Calculated properties

With r2SCAN, we obtain for the (010) surface of manganese ditelluride (space group Pnnm, no. 58) (terminated by Te over Mn) a surface energy of 0.33 J/m2.
With r2SCAN, we obtain for the (100) surface of ordered ScIn0.75Al0.25 (space group P4/mmm, no. 123) (terminated by a half layer of Sc over In3Al) a surface energy of 1.45 J/m2.
Calculations on the (13-1) surface of AgBS2 (space group C2/c) (ending in S over B) with r²SCAN+rVV10 yield a surface energy of 0.32 J/m2.
With r2SCAN, we obtain for the (110) surface of BaAl2 (space group Fd-3m, no. 227) (terminated by a half layer of Al over BaAl) a surface energy of 0.55 J/m2.
With r2SCAN, we obtain for the (203) surface of K6Pb2O5 (space group P-1, no. 2) (terminated by PbO over K12Pb2O8) a surface energy of 0.38 J/m2.
Calculations on the (101) surface of MnPdSb4 (space group P2/m, no. 10) (terminated by Sb over Sb and MnPd) with r2SCAN yield a surface energy of 0.79 J/m2.
With r2SCAN, we obtain for the (010) surface of SrMg2Pd (space group Cmcm, no. 63) (terminated by Sr over 2 Mg) a surface energy of 0.61 J/m2.
Calculations on the (0001) surface of SrCu2Ga (space group R-3m, no. 166) (terminated by a half layer of Sr over Cu) with r2SCAN yield a surface energy of 0.92 J/m2.
With r²SCAN+rVV10, we obtain for the (021) surface of hafnium pentatelluride (space group Cmcm, no. 63) (terminated by a half layer of Te over a half layer of Te and Te) a surface energy of 0.26 J/m2.
With r2SCAN, we obtain for the (010) surface of LiMgInMo3O12 (space group P-1) (ending in O over 2 O and Mo) a surface energy of 0.76 J/m2.
With r2SCAN, we obtain for the (010) surface of MgNb3O8 (space group Cm, no. 8) (terminated by a half layer of MgNb3O8 over MgNb3O8) a surface energy of 0.88 J/m2.
Calculations on the (112) surface of Pd3S (space group Cmcm, no. 63) (terminated by Pd over S, Pd and 2 Pd) with r2SCAN yield a surface energy of 1.02 J/m2.
Calculations on the (10-1) surface of C16H10N4O8Zn2 (space group P2_1/c, no. 14) (terminated by 2 O (out of H2O4) over a half layer of C, H2O2 (out of H2O4) and CN) with r²SCAN+rVV10 yield a surface energy of 0.31 J/m2.
With r2SCAN, we obtain for the (10-1) surface of dicalcium magnesium disilicate (space group P2_1/c, no. 14) (terminated by a half layer of O over Ca, a half layer of O and Mg) a surface energy of 1.10 J/m2.
With r2SCAN, we obtain for the (110) surface of Ca3MgIn (space group Cmcm) (ending in Ca over Mg, Ca and In) a surface energy of 0.71 J/m2.
Calculations on the (101) surface of LaIr2Ge2 (space group P4/nmm, no. 129) (terminated by a half layer of La over IrGe) with r2SCAN yield a surface energy of 1.42 J/m2.